Crystal, Space group, Case, Functional, Remark, Result
CNi2, "I4/mcm, #140", under 8 GPa, DFT (LDA), -, average DOS within approximately ±0.2 eV of the Fermi level 0.345 states/eV per atom
AgFe2Pd3, "P4/mmm, #123", -, v2-sregTM, -, average DOS within approximately ±0.4 eV of the Fermi level 0.735 states/eV per atom; spin polarization around the Fermi energy -58.79 %; maximum atom-resolved spin moment 3.085 Bohr magnetons
C2HfNb, "P4/mmm, #123", -, DFT-PBEsol, -, K_0 288 GPa
full-Heusler Ru2SiV, -, under 10 GPa, vdW-DF-cx, not the ground state, net spin moment 0.2 μB/atom
AlGaIn4P4Sb2, "P1, #1", -, TASK, -, computed minimum direct energy gap 1.070 eV
Bi4CdGa4Te, "R3m, #160", (11-20)-plane biaxial strain: +1.5%, DFT-HSE06, -, mean atomic volume 33 Å³/atom
AsBaO6Rh, "P312, #149", -, HISS, -, maximum atom-resolved spin moment 1.099 Bohr magnetons
SnHf3CGe3, P3m1, -, DFT-HSE06, -, frequency of the lowest Γ-point optical mode (negative values denote imaginary frequencies) -32.33 1/cm